Computed values

* η-AuSn4 (space group Ccce): PBEsol+D3(BJ) density of states N(E) averaged over approximately E_F ± 0.2 eV 0.440 states/eV per atom
* γ′-Co₃Nb, external pressure of 7.5 GPa: GGA-PBEsol density of states N(E) averaged over approximately E_F ± 0.2 eV 0.926 states/eV per atom, mean carrier speed at the Fermi energy 2.788 10⁵ m/s, G_H 157.5 GPa, aggregate Young's modulus Y (VRH) 401.3 GPa, C11 447.1 GPa, C12 221.3 GPa
* CoFe (space group R3̄m, no. 166): r²SCAN density of states N(E) averaged over approximately E_F ± 0.2 eV 0.754 states/eV per atom, mean carrier speed at the Fermi energy 3.559 10⁵ m/s, spin polarization around the Fermi energy -67.44 %, largest local magnetic moment (spin contribution) 2.745 μB; vs experimental value: CoFe (Pm-3m): ordered moment 2.9 μB (for Fe)
* WTaAg2 (space group Imm2), at 6 GPa: GGA-PBEsol density of states N(E) averaged over approximately E_F ± 0.2 eV 0.940 states/eV per atom, mean carrier speed at the Fermi energy 2.826 10⁵ m/s
* CMo₂P₃Ru₂ (space group P3m1, no. 156), (0001)-plane biaxial strain: +2.25%: LAK density of states N(E) averaged over approximately E_F ± 0.2 eV 0.555 states/eV per atom
* Ti3TaSi2Ge2 (space group Pmmm): r²SCAN density of states N(E) averaged over approximately E_F ± 0.2 eV 0.531 states/eV per atom
* Al₂CoPt₂Ti (space group Amm2, no. 38): GGA-PBEsol density of states N(E) averaged over approximately E_F ± 0.2 eV 0.760 states/eV per atom, largest local magnetic moment (spin contribution) 0.000 μB
* ordered Ta₀.₅Nb₀.₅C (space group P3m1, no. 156), lattice fixed to that of TaNbN₂: GGA-PBEsol density of states N(E) averaged over approximately E_F ± 0.2 eV 0.672 states/eV per atom, mean carrier speed at the Fermi energy 4.050 10⁵ m/s